Formula & Space group & System & Functional & Remark & Result \\
\hline
CoCu$_{3}$ & C2/c & (001) facet, d$_{slab}$ = 3.5 Å & PBEsol & - & DOS within ~0.2 eV of E$_{F}$ 0.918 states/eV per atom; spin polarisation near the Fermi level -69.90 %; highest spin moment of any atom 1.722 μ_B \\
fluorite-type PtAl$_{2}$ & - & - & LDA & - & DOS within ~0.2 eV of E$_{F}$ 0.398 states/eV per atom; Fermi-surface average of v$_{F}$ 9.840 10⁵ m/s \\
α-Ti & P6$_{3}$/mmc & - & PBE & - & DOS within ~0.2 eV of E$_{F}$ 1.008 states/eV per atom; Fermi-surface average of v$_{F}$ 2.682 10⁵ m/s \\
WMoReS$_{6}$ & Cm & sheet, layer count 2 & r2SCAN+D3(BJ) & - & DOS within ~0.2 eV of E$_{F}$ 0.423 states/eV per atom \\
WC-type NbN & P$\bar{6}$m2 & (11$\bar{2}$0) facet, d$_{slab}$ = 5.9 Å & RPBE & - & DOS within ~0.2 eV of E$_{F}$ 0.612 states/eV per atom \\
VMoPt$_{4}$ & C2/m & (100) facet, d$_{slab}$ = 8.4 Å & PBE & - & DOS within ~0.2 eV of E$_{F}$ 1.171 states/eV per atom \\
FePtNi$_{2}$ & Pmmm & (110) facet, d$_{slab}$ = 8.4 Å & LDA (VWN) & - & DOS within ~0.2 eV of E$_{F}$ 1.154 states/eV per atom; spin polarisation near the Fermi level -56.18 %; highest spin moment of any atom 2.925 μ_B \\
TaW & Cmmm & - & LDA & - & DOS within ~0.2 eV of E$_{F}$ 0.744 states/eV per atom; Fermi-surface average of v$_{F}$ 6.417 10⁵ m/s \\
PdNi$_{2}$ & C2/c & (001) facet, d$_{slab}$ = 10.5 Å & vdW-DF & - & DOS within ~0.2 eV of E$_{F}$ 1.635 states/eV per atom; spin polarisation near the Fermi level -80.71 %; highest spin moment of any atom 0.778 μ_B \\
AuCu$_{3}$Sn$_{4}$ & C2/m & (010) facet, d$_{slab}$ = 4.3 Å & PBE & - & DOS within ~0.2 eV of E$_{F}$ 0.412 states/eV per atom \\
PdSn4 & - & (110) film, about 8 Å thick & BLYP & doubtful & DOS within ~0.2 eV of E$_{F}$ 0.470 states/eV per atom \\
Ti$_{3}$Sn & Cmcm & - & PW91 & - & DOS within ~0.2 eV of E$_{F}$ 0.935 states/eV per atom \\
ordered PtS₀.₅Se₀.₅Te & P3m1, no. 156 & (112̄0) surface plane, thickness t = 7.8 Å & PBEsol & - & DOS within ~0.2 eV of E$_{F}$ 0.597 states/eV per atom \\
NiAs-type BiNi & - & - & PBE & - & DOS within ~0.2 eV of E$_{F}$ 0.629 states/eV per atom; Fermi-surface average of v$_{F}$ 6.248 10⁵ m/s \\
LaPd$_{2}$In & P6$_{3}$/mmc & - & r2SCAN & - & DOS within ~0.2 eV of E$_{F}$ 0.498 states/eV per atom \\
RhPb$_{2}$ & I4/mcm & (101) facet, d$_{slab}$ = 11.0 Å & PBEsol & - & DOS within ~0.2 eV of E$_{F}$ 0.627 states/eV per atom \\
ε-Au$_{3}$In & - & (100) facet, d$_{slab}$ = 9.4 Å & PBEsol & - & DOS within ~0.2 eV of E$_{F}$ 0.413 states/eV per atom \\
LaPdGa$_{3}$ & I$\bar{4}$m2 & (100) facet, d$_{slab}$ = 8.5 Å & PBE & - & DOS within ~0.2 eV of E$_{F}$ 0.387 states/eV per atom \\
Ni$_{2}$GeSi & Pmm2 & (110) facet, d$_{slab}$ = 4.5 Å & PBE & - & DOS within ~0.2 eV of E$_{F}$ 0.411 states/eV per atom \\
Ru3Rh & Cmcm & (001) surface, 6.5 Å film & PBE & - & DOS within ~0.2 eV of E$_{F}$ 1.324 states/eV per atom \\
CoAu$_{3}$Cu$_{2}$Sn$_{6}$ & P$\bar{3}$m1 & (10$\bar{1}$0) facet, d$_{slab}$ = 10.8 Å & vdW-DF-cx & - & DOS within ~0.2 eV of E$_{F}$ 0.539 states/eV per atom \\
AgAl & R$\bar{3}$m & - & PBE & - & DOS within ~0.2 eV of E$_{F}$ 0.322 states/eV per atom; Fermi-surface average of v$_{F}$ 9.978 10⁵ m/s \\
NiSbS & P2$_{1}$3 & (001) facet, d$_{slab}$ = 8.8 Å & PBEsol & - & DOS within ~0.2 eV of E$_{F}$ 0.447 states/eV per atom \\
Ni3Ga2Sb2 & C2/m & (110) surface, 10.9 Å film & PBE & - & DOS within ~0.2 eV of E$_{F}$ 0.480 states/eV per atom \\
WMoSi4 & - & (100) film, about 8 Å thick ({001} on the underlying tetragonal axes), with As for the outermost Si & LDA+SOC & - & DOS within ~0.2 eV of E$_{F}$ 0.703 states/eV per atom \\
PtBi2 & I4/mmm & (100) surface, 8.5 Å film & PBEsol & - & DOS within ~0.2 eV of E$_{F}$ 0.491 states/eV per atom \\
TaSiC$_{2}$ & R3m & - & LDA & - & DOS within ~0.2 eV of E$_{F}$ 0.393 states/eV per atom; Fermi-surface average of v$_{F}$ 3.700 10⁵ m/s \\
CeS & - & (110) film, slab thickness of about 10 Å & PBE & doubtful & DOS within ~0.2 eV of E$_{F}$ 3.510 states/eV per atom \\
Ni$_{3}$Sn$_{4}$ & C2/m & - & PBEsol & - & DOS within ~0.2 eV of E$_{F}$ 0.397 states/eV per atom \\
Ti$_{2}$ZnSn & Pmmm & (110) facet, d$_{slab}$ = 11.8 Å & r2SCAN & - & DOS within ~0.2 eV of E$_{F}$ 0.975 states/eV per atom \\
TiSi2-type TiGe$_{2}$ & - & (001) facet, d$_{slab}$ = 13.2 Å & PBEsol & - & DOS within ~0.2 eV of E$_{F}$ 0.726 states/eV per atom \\
TiVGe$_{2}$Si$_{2}$ & F222 & (110) facet, d$_{slab}$ = 8.2 Å & PBEsol & - & DOS within ~0.2 eV of E$_{F}$ 0.743 states/eV per atom \\